Ge3NO4F3 in R3, #146 | HSEsol | median photon energy of the optical transitions 8.359 eV
SnSbSe3 in R-3, #148 | EV93 | median photon energy of the optical transitions 3.127 eV
ordered Sc0.25Ga0.75N in P-43m, #215 | r2SCAN | median photon energy of the optical transitions 6.794 eV | mixing energy relative to ScN and GaN in the F-43m structure 64.05 meV per atom
Ag2SnSTe2 in Cmc21, #36 | r2SCAN+D3(BJ) | median photon energy of the optical transitions 3.291 eV